AgCuY2O4 in P-6m2 was studied in DFT-r2SCAN, where its c33 equals 278.4 GPa, its c44 equals 11.34 GPa and its Hill-averaged Poisson ratio equals 0.375. Sr2HfO4 in I4/mmm (at 15 GPa) was studied in DFT-HSE06, where its c33 equals 358.5 GPa, its c44 equals 66.37 GPa, its Hill-averaged Poisson ratio equals 0.298, its polycrystalline longitudinal sound velocity equals 6.704 km/s, its isotropic aggregate VS equals 3.599 km/s and its θD^el equals 498.6 K. Al3GaSc2 in R-3m was studied in HSE03, where its c33 equals 177.8 GPa, its c44 equals 74.87 GPa, its Hill-averaged Poisson ratio equals 0.191, its polycrystalline longitudinal sound velocity equals 7.092 km/s, its isotropic aggregate VS equals 4.381 km/s and its θD^el equals 550.4 K. Cu9AuSn2 in P4/mmm was studied in DFT-r2SCAN, where its c33 equals 172.2 GPa, its c44 equals 68.87 GPa, its Hill-averaged Poisson ratio equals 0.340, its polycrystalline longitudinal sound velocity equals 4.452 km/s, its isotropic aggregate VS equals 2.193 km/s and its θD^el equals 306.4 K. Within DFT-r2SCAN, InNbTaB in P-3m1 is found to have a c33 of 272.2 GPa, a c44 of 114.2 GPa, a Hill-averaged Poisson ratio of 0.246, a polycrystalline longitudinal sound velocity of 5.364 km/s, an isotropic aggregate VS of 3.114 km/s and a θD^el of 405.2 K. Within DFT-r2SCAN, Re2CrMn3 in R-3m is found to have a c33 of 597.0 GPa, a c44 of 171.1 GPa, a Hill-averaged Poisson ratio of 0.289, a polycrystalline longitudinal sound velocity of 6.460 km/s, an isotropic aggregate VS of 3.520 km/s and a θD^el of 512.8 K. Ti3C2 in P-3m1 was studied in DFT-HSE06, where its c33 equals 272.6 GPa, its c44 equals 25.01 GPa, its Hill-averaged Poisson ratio equals 0.357, its polycrystalline longitudinal sound velocity equals 7.208 km/s, its isotropic aggregate VS equals 3.396 km/s and its θD^el equals 498.5 K. Within DFT-r2SCAN, AuMn5 in P-62m (remark: doubtful: two programs disagree under PBEsol) is found to have a c33 of 185.5 GPa. ZnCuAgSiTe4 in I-4 was studied in DFT-r2SCAN, where its c33 equals 70.60 GPa, its c44 equals 29.45 GPa, its Hill-averaged Poisson ratio equals 0.317, its polycrystalline longitudinal sound velocity equals 3.755 km/s, its isotropic aggregate VS equals 1.944 km/s and its θD^el equals 213.2 K. Co3MnLa2P4 in P-4m2 was studied in DFT-r2SCAN, where its c33 equals 188.9 GPa, its c44 equals 109.9 GPa, its Hill-averaged Poisson ratio equals 0.248, its polycrystalline longitudinal sound velocity equals 6.079 km/s, its isotropic aggregate VS equals 3.517 km/s and its θD^el equals 470.6 K. Within DFT-HSE06, HfFeSi in P4/nmm is found to have a c33 of 268.2 GPa, a c44 of 73.58 GPa, a Hill-averaged Poisson ratio of 0.236, a polycrystalline longitudinal sound velocity of 5.487 km/s, an isotropic aggregate VS of 3.224 km/s and a θD^el of 431.9 K. Within DFT-HSE06, TiLa2SrO6 in R-3 is found to have a c33 of 184.2 GPa, a c44 of 39.90 GPa, a Hill-averaged Poisson ratio of 0.293, a polycrystalline longitudinal sound velocity of 5.572 km/s, an isotropic aggregate VS of 3.014 km/s and a θD^el of 409.1 K. Within DFT-r2SCAN, CoVSi in R-3m is found to have a c33 of 311.3 GPa, a c44 of 113.6 GPa, a Hill-averaged Poisson ratio of 0.292, a polycrystalline longitudinal sound velocity of 7.448 km/s, an isotropic aggregate VS of 4.036 km/s and a θD^el of 565.9 K. CaMg6Lu in P-6m2 was studied in PBEsol+U, where its c33 equals 80.75 GPa, its c44 equals 20.05 GPa, its Hill-averaged Poisson ratio equals 0.314, its polycrystalline longitudinal sound velocity equals 4.365 km/s, its isotropic aggregate VS equals 2.274 km/s and its θD^el equals 259.7 K. Within DFT-PBEsol, RbBe4As3 in P4/mmm is found to have a c33 of 73.10 GPa, a c44 of 28.77 GPa, a Hill-averaged Poisson ratio of 0.218, a polycrystalline longitudinal sound velocity of 4.784 km/s, an isotropic aggregate VS of 2.871 km/s and a θD^el of 363.4 K. Ga4RhLaSi2 in P4/mmm was studied in DFT-PBEsol, where its c33 equals 152.0 GPa, its c44 equals 54.77 GPa, its Hill-averaged Poisson ratio equals 0.334, its polycrystalline longitudinal sound velocity equals 4.790 km/s, its isotropic aggregate VS equals 2.391 km/s and its θD^el equals 305.1 K.